Computed values

ordered In0.5Ga0.5Te (P-6m2) was studied in PBE+D3(BJ), where its volume per atom equals 32.5 Å³ per atom.
TeSe2 (P4_32_12) (+1% biaxial strain in the (110) plane) was studied in GGA-PBE (remark: doubtful), where its me* equals 0.25 m_0.